Compound; System; Method; Remark; Result
F-terminated monoclinic HfO2(001) (7.6 bridging F/nm²); "C atom (bonded to 3 H and Si; one of 5 alike) of intact adsorbed SiMe3(NHSiMe3), 0.95 nm⁻² coverage"; r2SCAN+rVV10; "one of several forms of this termination; the surface is metastable, as it has a lower form"; "internuclear distance of the carbon-hydrogen bond 1.09 Å; internuclear distance of the carbon-silicon bond 1.86 Å; height h above the top non-H atom of the adsorbate-free slab 3.5 Å"
bare Ru(0001); "C atom (bonded to H, 2 C and Ni; one of 4 alike) of intact adsorbed NiCp2, coverage 0.99 per nm²"; r2SCAN+rVV10; partly dissociated, with a bond stretched by over 18%; "internuclear distance of the carbon-hydrogen bond 1.09 Å; minimum C–C bond length 1.42 Å; max. C-C bond distance 1.45 Å; internuclear distance of the carbon-nickel bond 1.96 Å; height h above the top non-H atom of the adsorbate-free slab 3.2 Å"
dehydrated amorphous SiO2 with strained, exposed Si sites and 1.4 free OH/nm²; "C atom (bonded to 3 H and C; one of 3 alike) of intact adsorbed (3-aminopropyl)triethoxysilane, 0.69 nm⁻² coverage"; r2SCAN+rVV10; "one small patch, and a learned potential made the glass; the surface is metastable, as it has a lower form"; "internuclear distance of the carbon-hydrogen bond 1.09 Å; C–C bond length 1.51 Å; height h above the top non-H atom of the adsorbate-free slab 2.4 Å"
hydroxylated (111) surface of bixbyite-type In2O3 with a bridging OH coverage of 3.4 nm⁻²; "C atom (in C2H3O2; bonded to 3 H and C) of reacted acetic acid (split into C2H3O2 (on In) and H (on O)), 0.56 nm⁻² coverage"; r2SCAN+rVV10; other products may be lower; "internuclear distance of the carbon-hydrogen bond 1.09 Å; C–C bond length 1.51 Å; height h above the top non-H atom of the adsorbate-free slab 2.4 Å"
clean Cu(111) surface; "C atom (bonded to 2 H, O and C; one of 4 alike) of intact adsorbed Si(OEt)4, 0.67 nm⁻² coverage"; r2SCAN+rVV10; -; "internuclear distance of the carbon-hydrogen bond 1.10 Å; internuclear distance of the carbon-oxygen bond 1.45 Å; C–C bond length 1.51 Å; height h above the top non-H atom of the adsorbate-free slab 3.1 Å"
InP(110) (clean surface); "C atom (in CH3O; bonded to 3 H and O) of the adsorbed product of the step MeOH → OMe* + H* (MeOH dissociates at a bond to H), 0.68 nm⁻² coverage"; r2SCAN+rVV10; the product may have lower forms; "internuclear distance of the carbon-hydrogen bond 1.10 Å; internuclear distance of the carbon-oxygen bond 1.41 Å; height h above the top non-H atom of the adsorbate-free slab 2.4 Å"
bare α-Al2O3 (0001) substrate; "C atom (bonded to 3 H and C; C-C 1.52 Å; one of 8 alike) of intact adsorbed Ta(NtBu)(NEt2)3, 0.73 nm⁻² coverage"; r2SCAN+rVV10; partly dissociated, with a bond stretched by over 18%; "internuclear distance of the carbon-hydrogen bond 1.09 Å; height h above the top non-H atom of the adsorbate-free slab 4.3 Å"